DFT results

r2SCAN meta-GGA gives orthorhombic CaCuS2ScSe (space group #63) a centre of gravity of the occupied S 3p states with respect to the top of the valence band of -3.28 eV.